Calculated properties

## BiOS2Sb in Cmme, Se_S defect (4-fold site), 1 out of 12
rMS-RPBEl results
remark: doubtful: it includes the strain energy of another functional's geometry
substitutional energy: -0.07 eV

## CoW in R-3m, (11-20)-oriented surface, slab thickness = 8.0 Å
HSE06 results
density of states within about 0.2 eV of the Fermi energy: 0.545 states/eV per atom
spin polarization near E_F: -2.98 %
largest on-site spin moment: 2.039 Bohr magnetons

## Cu2GeO3 in Cc, (010)-oriented surface, slab thickness = 10.6 Å
HISS results
conduction band minimum below the vacuum level: 4.79 eV

## orthorhombic germanium monoselenide, Si_Ge defect, 1 out of 16
HSE06 results
calculated maximum bandgap in the neighbourhood of the Fermi energy: 1.325 eV
calculated energy of the lowest unoccupied state relative to the highest occupied state: 1.325 eV
experiment: undoped GeSe (orthorhombic, Pnma): band gap 1.16 eV

## MgCdZn4S6 in P3m1
B3LYP results
calculated maximum bandgap in the neighbourhood of the Fermi energy: 3.175 eV
calculated energy of the lowest unoccupied state relative to the highest occupied state: 3.175 eV

## Br5Cs2MoO in I4mm
GGA-PBEsol results
largest on-site spin moment: 0.435 Bohr magnetons

## RhBiS in P213
r²SCAN results
absorption edge at α = 10 μm⁻¹: 1.135 eV
optical reflectivity at a wavelength of 589 nm: 51.04 %
index of refraction n for 589 nm light: 3.677
k at 589 nm: 2.857
index of refraction n for 193 nm light: 1.336
k at 193 nm: 1.634

## Cu5Mg in C2/m, (100)-oriented surface, slab thickness = 3.9 Å
r2SCAN+D3(BJ)-ATM results
remark: doubtful: it includes the strain energy of another functional's geometry
E_surf: 2.03 J/m^2

## BrClO8Sb4Yb2 in I4/mmm
r²SCAN results
volumetric mass density: 7.215 g/cm3
average nearest-neighbor distance: 2.272 Å
a-axis length: 5.250 Å
c lattice constant: 17.98 Å
average distance d_avg from Br to the 20 nearest atoms: 3.524 Å
average distance d_avg from Cl to the 20 nearest atoms: 3.524 Å

## AlCs6Sb3 in P21/m, (010)-oriented surface, slab thickness = 12.9 Å
BEEF-vdW results
IP: 2.60 eV

## GaZn4Zr5 in P4/mmm, (110)-oriented surface, slab thickness = 4.4 Å
HSE06 results
density of states within about 0.2 eV of the Fermi energy: 0.719 states/eV per atom

## Pt2RhZn3 in P4/mmm
BEEF-vdW results
remark: without LO-TO splitting
maximum zone-center phonon frequency (no LO-TO splitting): 213 cm⁻¹

## Ag3AlGa2Se6 in I-4, Hg_Ga defect (site 2 of 3), 1 out of 4
GGA-PBEsol results
remark: doubtful
M_tot per cell: 0.220 Bohr magnetons
largest on-site spin moment: 0.021 Bohr magnetons

## Cd2SPo in I-42d, (110) surface, 4.4 Å film
HSE06 results
calculated E_g: 2.64 eV

## BaMg2Ga6 in Immm, (100) surface, 8.6 Å film
AM05 results
remark: doubtful
density of states within about 0.2 eV of the Fermi energy: 0.346 states/eV per atom

## Au3In3Ni4 in P2/m
r²SCAN results
average distance d_avg from Au to the 6 nearest atoms: 2.670 Å